Computed values

| Formula | Space group | Case | Theory | Remark | Result |
|---|---|---|---|---|---|
| interstitial H in amorphous In-Ga-Zn oxide (In:Ga:Zn = 2:3:1) | - | charge +1, as a hydroxyl whose O is bonded to Ga at 1.88 Å, In at 2.15 Å, with the next O 1.94 Å from H | r2SCAN | a learned potential made the glass; this method's wavenumbers just missed their lab check | ω(O-H), harmonic stretch 3531 cm⁻¹; oxygen–hydrogen bond length 0.975 angstrom; net Bader charge of H 0.61 e |
| hydroxylated rutile SnO2(110), with 4.7 terminal OH and 4.7 bridging OH per nm² | - | reaction O-H* + O-InMe2* → (O)2InMe* + CH4 (later ligand exchange; following O-H* + InMe3 → O-InMe2* + CH4; the grafted In is bonded to one O and one OH of the surface), 1.29 nm² cell | HSE06-D3(BJ)//r2SCAN+rVV10 | r2SCAN+rVV10 missed its lab check on barriers; sensitive to the slab's thickness | activation energy Ea 1.28 eV; Ea,rev (from adsorbed products) 1.70 eV |
| amorphous HfO2 with 6.7×10¹⁴ OH/cm² | - | reaction O-[C6H11]* + HfCp(NMe2)3 → O-Hf(C5H5)(NMe2)2* + [C6H11]NMe2 (HfCp(NMe2)3 = (cyclopentadienyl)tris(dimethylamido)hafnium) at a full inhibitor layer of 3-hexyne (bound by hexyne + H* → C6H11*; 2.5 per nm²), less one molecule per cell,, simulation cell cross-section 1.19 nm² | rev-vdW-DF2//r2SCAN+rVV10 | not checked against measurements; one patch of a glass that a learned potential made | reaction energy to the adsorbed products, relative to the separated reactants -1.69 eV; reaction energy including product desorption, relative to the separated reactants -1.18 eV |
| fourth transition state in the aqueous cleavage of the Si-N bond of Si(NH2)F2-NHSiH3 (a cluster model of silicon nitride) by H3PO4 | - | 3 further explicit waters, etchant at 1 mol/L, associative path; at this point: 2 H transfers | ωB97M-V/SMD//B3LYP-D4 | - | WBI of the Si–N bond to the leaving group 0.46; partial charge on the central Si from IAO population analysis 1.88 e; partial charge on the leaving nitrogen from intrinsic atomic orbital analysis -0.92 e |
| Mo(NH2)F* → Mo(HF)(NH)* on the Mo/N-terminated β-Mo2N(001) surface | - | - | r2SCAN+rVV10//rev-vdW-DF2 | this method puts whole depositions too far uphill | reaction energy with each species adsorbed separately 2.21 eV |
| dried amorphous SiO2, with strained, exposed Si and 1.4 free OH per nm² | - | Hf atom (bonded to 4 F, and to 3 O of the surface) of intact adsorbed HfF4, coverage 0.69 per nm² | r2SCAN ΔSCF on r2SCAN+rVV10 geometries | not checked against measurements; one small patch, and a learned potential made the glass; the surface is metastable, as it has a lower form; partly dissociated, with a bond stretched by over 18%; at best metastable, as a reacted form is lower; less sure for a transition metal in a compound | ΔBE(Hf 4f7/2) vs. gas-phase HfF4 (reference Hf bonded to 4 F) -1.40 eV; Hf 4f7/2 binding-energy shift excluding final-state relaxation, relative to Hf coordinated to 4 F in gaseous HfF4 0.05 eV; final-state component ΔE_final of the Hf 4f7/2 shift from Hf bonded to 4 F in HfF4 gas -1.45 eV |
| Au2InGa2 | P63/mmc | (11-20) top surface, current along [1-100], single crystal with fully diffuse surfaces | r2SCAN + a Boltzmann size-effect model | not checked against measurements; its bulk resistivity comes from a calculation that missed its lab check | ρ_film (5 nm, 295 K) 20.4 μΩ-cm; ρ_film (10 nm, 295 K) 15.1 μΩ-cm; ρ_film (20 nm, 295 K) 12.2 μΩ-cm |
| H-terminated 4H-SiC(0001) (one H per surface Si atom) | - | etch step (*C)2SiF2 + HF(g) + H2O(g) → (*C)SiF3 + *CH + H2O(g) (HF breaking the Si-C back bond, with H2O as the proton's relay; once the site has reacted with 1 HF), supercell cross-section 0.98 nm² | transition-state theory on r2SCAN+rVV10 | this method missed its lab check on barriers; on the hexagonally stacked one of this polytype's two terraces | log10 of the forward rate constant (s⁻¹) at 25 °C, starting from the adsorbed reactant -27.1; log10 of the forward rate constant (s⁻¹) at 250 °C, starting from the adsorbed reactant -11.2; log10 of the forward rate constant (s⁻¹) at 600 °C, starting from the adsorbed reactant -2.8 |
| reaction CN* → C* + N* on Si-terminated MnP-type RhSi(011) (axes b < a < c) | - | - | rev-vdW-DF2 | this method missed its lab check; the barrier may be too low, as DFT didn't follow the whole path | activation energy (Ea) relative to the adsorbed reactant state 3.24 eV |
| amorphous In-Ga mixed oxide with a molar In-to-Ga ratio of 1:1 | - | Ga atom (bonded to 4 O; 2.35 Å from the defect) at interstitial H (charge -1; as a hydroxyl; nearest metals Ga at 2.4 Å, Ga at 2.5 Å, In at 2.7 Å, In at 2.7 Å and Ga at 2.7 Å) | LAK on r2SCAN geometries | such values missed their lab check; a learned potential made the glass; metals trap two of the electrons, and in HSE06 such forms are almost never as stable as charge +1; includes a lasting rearrangement of the glass | C_Q(⁷¹Ga) 27.2 MHz |
| amorphous Al2O3 with 7.2 OH per nm² | - | reaction O-H* + MoO2Cl2 → O-MoO2Cl* + HCl at a full inhibitor layer of hexanethiol (bound by HexSH + OH* → C6H13S* + H2O; 4.5 per nm²), 1.11 nm² cell, gas at 10 Pa | transition-state theory on ωB97M-V//r2SCAN+rVV10 | not checked against measurements; one patch of a glass that a learned potential made; the slab has a lower form; with estimated vibrations | base-10 logarithm of the unimolecular rate constant from the adsorbed state in s⁻¹ at 400 °C 1.2 |
| elemental silicon-I | - | substitutional Mn, charge-neutral, N↑ − N↓ = 3 | r2SCAN | rough, as its electronic state depends on the k-points | dNN(Mn–Si) 2.39 angstrom; interatomic distance r between Mn and its 2nd–4th closest Si atoms 2.42 angstrom |
| Rh(MeCp)(chd) adsorbed on Rh(211) | - | chd: 1,3-cyclohexadiene | detailed balance with unit sticking on optB88-vdW//rev-vdW-DF2 | the same calculation in rev-vdW-DF2 missed its lab check on binding energies | log10 k_des(200 °C) in s⁻¹ -14.2; log10 k_des(300 °C) in s⁻¹ -8.5; log10 k_des(400 °C) in s⁻¹ -4.4 |
| isolated neutral Li–Mg atom pair | - | energy: CM frame, scattering: classical, potential: repulsive part, state: lowest found | scalar-relativistic r2SCAN | not checked against measurements | transport cross section at 100 eV 1.31 Å²; transport cross section at 300 eV 0.592 Å²; transport cross section at 1000 eV 0.184 Å²; transport cross section at 3000 eV 0.0557 Å² |
| substitutional Pd on the Mo site in freestanding 2H-MoSe2 monolayer | - | - | dielectric-dependent range-separated hybrid r2SCAN | such values missed their lab check | E(+1/0) - E_VBM 0.67 eV; E_CBM - E(+1/0) 1.76 eV; ε(+1/0) vs. vacuum -5.31 eV; E(0/-1) - E_VBM 1.62 eV; E_CBM - E(0/-1) 0.82 eV; ε(0/-1) vs. vacuum -4.37 eV |
| amorphous In-Ga-Zn oxide (In:Ga:Zn = 5:1:6) | - | In atom (bonded to 6 O at 2.10 to 2.25 Å), defect-free, quenched sample 2 | HSE06 on r2SCAN geometries | such values missed their lab check, which had only other elements; a learned potential made the glass | indium-115 quadrupolar coupling C_Q 163 MHz |
| gaseous BHI2 | - | name: diiodoborane | B2GP-PLYP-D3(BJ)//ωB97X-D3(BJ) | - | vertical ionization potential 9.49 eV |
| anatase titanium(IV) oxide | #141 | vacancy on the O sublattice next to a vacancy on the Ti sublattice, charge -2, atom: O with 2 Ti at 1.79 to 1.80 Å, 2.4 Å from the defect | r2SCAN ΔSCF | such values missed their lab check; HSE06 may give another structure | O 1s core-level shift (CLS) referenced to the ideal bulk crystal -0.77 eV; O 1s BE shift due to initial-state effects, relative to the perfect lattice -0.73 eV; ΔEB(O 1s) due to final-state effects (vs. the pristine host) -0.04 eV |
| a-InGaZnO (In:Ga:Zn = 4:1:1) | - | In atom (with a share of the trapped electrons; neighbours O at 2.14, 2.15, 2.20 and 2.22 Å; nearest metal In at 3.02 Å; 1.61 Å from the defect) at an O vacancy (charge 0; the missing O was bonded to 4 In; nearest metals In at 1.6 Å, In at 2.0 Å, In at 2.2 Å, In at 2.6 Å and Ga at 3.7 Å) | r2SCAN | such values missed their lab check, which had only other elements; a learned potential made the glass; it may ionize in a larger cell | indium-115 quadrupolar coupling C_Q 192 MHz; quadrupole asymmetry parameter η 0.77 |
| boron nitride | #216 | C on the B site next to a vacancy on the B sublattice, global-minimum configuration found for each charge state | HSE06 | not checked against measurements | relaxation volume ΔV_rel of the 0 charge state -0.3 Å3; lowest (most negative or least positive) strain derivative of the formation energy among defect orientations, (001) biaxial tension, q = 0 -18 meV/%; maximum dE_f/dε over defect orientations for biaxial tensile strain in the (001) plane, charge state 0 25 meV/%; dE_f/dε for uniaxial stress ∥ [110] (ε > 0 in tension, q = 0, min. over orientations) -50 meV/%; maximum ∂E_form/∂ε over orientations, uniaxial tension along [110] with lateral relaxation, charge state 0 42 meV/% |
| monoclinic gallium sesquioxide | - | interstitial F, q = -1, without scattering by free carriers, defect density 1e20 cm^-3, b < c < a setting | HSE06 (partly with r2SCAN force constants) + T-matrix and Boltzmann transport | the same calculation in r2SCAN missed its lab check on dopants that give free carriers; the defect's scattering is probably a little low | lattice thermal conductivity κ_lat in the [100] direction at 300 K 11.0 W/m·K; b-axis lattice thermal conductivity κ_lat at 300 K 17.0 W/m·K; κ_lat normal to the ab plane at 300 K 14.9 W/m·K |
| a-InGaZnO (In:Ga:Zn = 1:2:1) | - | Ga atom (bonded to 4 O; 3.69 Å from the defect) at an O vacancy holding one H (charge +1; as H on metal; the missing O was bonded to 1 In, 1 Ga and 1 Zn; nearest metals Ga at 1.7 Å, Zn at 1.9 Å, In at 2.9 Å, Zn at 3.5 Å and Ga at 3.5 Å) | r2SCAN | not checked against measurements; a learned potential made the glass; includes a lasting rearrangement of the glass; without the cell's charged background, about 0.2 eV higher per unit of positive charge; with the core hole its sign may differ | initial-state ΔBE(Ga 1s) vs. the Ga mean in the defect-free film -0.02 eV; Ga 1s BE shift (initial state only, same atom, defective minus pristine) -0.07 eV |
| gas-phase reaction Zn(iPr)2 → ZnH(iPr) + propene | - | - | PBE0-D3(BJ) | not checked against measurements | enthalpy of activation at 298 K (one step) 180.5 kJ/mol; one-step entropy change on activation at 298 K and 1 bar -2 J/(mol K) |
| amorphous Ga-Zn mixed oxide with a molar Ga-to-Zn ratio of 5:1 | - | Zn atom (bonded to 4 O; 2.38 Å from the defect) at an O vacancy (charge +2; the missing O was bonded to 2 Ga and 1 Zn; nearest metals Ga at 2.0 Å, Zn at 2.4 Å, Ga at 2.9 Å, Ga at 3.0 Å and Ga at 3.1 Å) | r2SCAN | such values missed their lab check; a learned potential made the glass; includes a lasting rearrangement of the glass | C_Q(⁶⁷Zn) 32.6 MHz; quadrupole asymmetry parameter η 0.28 |
| glassy HfSiO4 | - | one He atom, bottleneck of one cell, ring = 4 Hf + 2 Si + 6 O, d(bottleneck center–nearest atom) = 2 Å in the unperturbed host, guest–host d_min = 2.29 Å for He···O | PBE0-D3(BJ) on r2SCAN+rVV10 geometries | not checked against measurements; a learned potential made the glass | energy barrier for permeation from the gas phase to the highest saddle point on the most favourable path through the glass 0.30 eV; energy barrier for diffusion along the easiest path through the glass (highest point minus lowest-energy site) 0.36 eV |
| bixbyite diindium trioxide | #206 | interstitial H next to a native O interstitial, charge -1, C3 symmetry, local vibrational mode: the 3rd highest of 5, 2-fold degenerate | r2SCAN | its lab check passed, but had no case like this | ν_harm(¹⁸O) − ν_harm(¹⁶O) for isotopic substitution of the defect O -4.7 cm⁻¹ |
| reaction Ti(N(CH3)2)4* → Ti(CH3NCH2)(N(CH3)2)3* + H* on Si-terminated C49-TiSi2(021) (axes a < c < b) | - | - | rev-vdW-DF2 | this method puts whole depositions too far uphill | reaction energy with each species adsorbed separately -0.66 eV |
| Cu2O(100) with bridging OH at an areal density of 5.6/nm², standing in for copper's native oxide | - | reaction O-H* + MoCl5 → O-MoCl4* + HCl at a full inhibitor layer of aniline (bound by aniline + OH* → C6H6N* + H2O; 4.2 per nm²), less one molecule per cell,, simulation cell cross-section 1.43 nm² | optB88-vdW//r2SCAN+rVV10 | not checked against measurements | reaction energy including product desorption, relative to the separated reactants -0.70 eV |
| copper | #225 | W_Cu at the (111) extrinsic stacking fault | r2SCAN | this method missed its lab check | change in fault energy per 1% of sites, estimated for a dilute random solid solution 3.4 mJ/m² |
| amorphous InGaZnO4 quenched at 270 K/ps | - | O atom (bonded to 2 In, 1 Ga and 1 Zn; 3.95 Å from the defect) at an O vacancy holding two H (charge 0; as two H on metals; the missing O was bonded to 3 Zn; nearest metals Zn at 1.6 Å, Zn at 2.1 Å, Zn at 2.3 Å, Zn at 3.1 Å and In at 3.7 Å) | HSE06 on r2SCAN geometries | such values missed their lab check; a learned potential made the glass | ¹⁷O QCC (C_Q) -3.19 MHz |
| Ta(110)-supported Ag4 cluster | - | lowest-energy structure found, unreacted with the surface | RPBE | the same calculation in r2SCAN+rVV10 missed its lab check | per-atom dissociation energy of the supported cluster into isolated adatoms -0.04 eV; energy cost of splitting off one atom as an isolated adatom -0.04 eV; energy per atom relative to the bulk metal -0.54 eV; energy released per atom on forming the adsorbed cluster from free gas-phase atoms (positive if exothermic) 2.55 eV; E_2 + E_2 − EN (adsorbed clusters, N the total number of atoms) -0.03 eV |
| a-InGaZnO (In:Ga:Zn = 1:1:4) | - | O atom (neighbours Ga at 1.85 Å (which has 3 O), Ga at 1.86 Å (4 O), Zn at 2.01 Å (4 O); 3.22 Å from the defect) at an O vacancy holding one H (charge 0; as H on metal; the missing O was bonded to 1 Ga and 2 Zn; nearest metals Ga at 1.8 Å, Zn at 1.9 Å, Zn at 2.1 Å, Zn at 3.2 Å and Zn at 3.2 Å) | r2SCAN | not checked against measurements; a learned potential made the glass; this form is never the stable one in HSE06 | ¹⁷O isotropic hyperfine coupling constant -44.9 MHz; ¹⁷O HFC tensor principal value of least magnitude -30.2 MHz; intermediate-magnitude principal value of the ¹⁷O hyperfine tensor -30.4 MHz; ¹⁷O hyperfine tensor eigenvalue of greatest magnitude -74.0 MHz |